| formula | symmetry | case | functional | remark | surface energy [J/m²] |
|---|---|---|---|---|---|
| monoclinic Al$_2$Te$_6$Zn$_3$ | C2 | (101) facet | r2SCAN+rVV10 | - | 0.5 |
| monoclinic Nd$_2$PbSe$_8$Si$_2$ | C2/c | (11$\bar{1}$) facet | r2SCAN+rVV10 | - | 0.3 |
| orthorhombic As$_2$La$_3$O | Pnma | (100) facet | r2SCAN+rVV10 | - | 1.1 |
| orthorhombic Ga$_2$MgN$_4$Si | Pmn2$_1$ | (230) facet | r²SCAN | - | 1.9 |
| Ti2NbSn | Fm-3m | (110) surface | PBEsol | - | 1.9 |
| orthorhombic Hf$_5$Sb$_2$SnZn | Cmcm | (312) facet | r²SCAN | - | 1.5 |
| orthorhombic BaTb$_2$Te$_4$ | Pnma | (201) facet | r²SCAN | may be polar | 0.6 |
| cubic Co$_4$MnTa | F$\bar{4}$3m | (211) facet | r²SCAN | - | 2.7 |
| tetragonal ordered AgIn$_{0.5}$Ga$_{0.5}$S$_2$ | I$\bar{4}$ | (110) facet | r²SCAN | - | 0.8 |
| lithium aluminum selenide (LiAlSe₂) | Pna2₁, no. 33 | (100) facet | r²SCAN | - | 0.5 |
| Na2AgP | Cmcm | (100) surface | r2SCAN+rVV10 | - | 0.5 |
| Sc2SiS | Cmcm | (010) surface | r2SCAN+rVV10 | - | 0.7 |
| orthorhombic O$_6$Pr$_3$Tl | Cmc2$_1$ | (021) facet | r²SCAN | may be polar | 1.2 |
| trigonal As$_2$Ge$_2$Te$_5$ | P$\bar{3}$m1 | (0001) facet | r2SCAN+D4 | - | 0.1 |
| monoclinic Cu$_2$In$_2$MgS$_5$ | Cm | (010) facet | r²SCAN | - | 0.6 |
| Tb2Al | Pnma | (210) surface | r²SCAN | - | 1.1 |
| orthorhombic C$_2$FY$_4$ | Imma | (001) facet | r²SCAN | - | 1.0 |
| perovskite CaO$_3$Tc | - | (121) facet | r²SCAN | - | 1.6 |
| orthorhombic Ba$_5$Bi$_2$O$_2$ | Ima2 | (110) facet | r2SCAN+rVV10 | - | 0.6 |
| WC-type zirconium monotelluride | - | (11$\bar{2}$0) facet | r2SCAN+rVV10 | - | 1.3 |
| tetragonal AlCuHg$_2$Se$_4$ | I$\bar{4}$2m | (001) facet | r2SCAN+rVV10 | - | 0.3 |
| monoclinic MgNa$_2$O$_4$Si | Pc | (10$\bar{2}$) facet | r²SCAN | - | 1.0 |
| trigonal Al$_2$Au$_2$Zn | P$\bar{3}$m1 | (11$\bar{2}$0) facet | r²SCAN | - | 1.0 |
| rhombohedral Li$_5$Sn$_2$ | R$\bar{3}$m | (0001) facet | r2SCAN+rVV10 | - | 0.6 |
| Ca4In3Ge4 | C2/m | (311) surface | r2SCAN+rVV10 | - | 0.8 |
| tetragonal I$_5$InSn$_2$ | I4/mcm | (112) facet | r2SCAN+rVV10 | - | 0.2 |
| monoclinic RhSc$_5$ | C2/m | (100) facet | r²SCAN | - | 1.2 |
| rhombohedral BPSi$_2$ | R3m | (11$\bar{2}$3) facet | r²SCAN | - | 1.0 |
| monoclinic Ca$_2$O$_8$Zr$_3$ | C2/m | (100) facet | r²SCAN | - | 0.8 |
| orthorhombic AlO$_4$Pt | Cmmm | (010) facet | r²SCAN | - | 0.8 |
| aragonite-type strontium carbonate | - | (201) facet | r²SCAN | - | 0.6 |
| orthorhombic LiSbYb | Pnma | (210) facet | r2SCAN+rVV10 | - | 0.9 |